DFT results

Crystal & Space group & Theory & Remark & Bulk modulus K [GPa] \\
\hline
Mg$_2$CdSnTe$_4$ & P2/m & SevenNet-0 (machine-learned potential) & - & 47 \\
Zr$_6$MnIn$_2$ & P$\bar{6}$2m & GGA-PBEsol & - & 104 \\
Y$_2$Au$_2$In & Cmmm & PET-MAD-S 1.6 (machine-learned potential) & - & 77 \\
V$_2$WGe$_2$Si$_4$ & C222 & PET-MAD-S 1.6 (machine-learned potential) & - & 175 \\
Sc3ZnAl2 & P4/mmm & HSEsol & - & 86 \\
CaMgLaGa & F$\bar{4}$3m & GGA-PBEsol & - & 41 \\
Sc$_2$GaAl$_2$N$_5$ & R3m & PET-OMAD-S (machine-learned potential) & - & 222 \\
Ra$_2$LaBiO$_6$ & R$\bar{3}$ & PET-MAD-S 1.6 (machine-learned potential) & doubtful: the cell is unstable against strain in DFT & 112 \\
BaAg$_4$As$_2$ & R$\bar{3}$m & PET-OMat-S (machine-learned potential) & - & 58 \\
TiZrCrMo$_3$ & R3m & HISS & - & 215 \\
Zn$_5$SSe$_3$Te & R3m & PET-MAD-S 1.6 (machine-learned potential) & - & 60 \\
ScCo2Pb & Fm-3m & GGA-PBEsol & - & 143 \\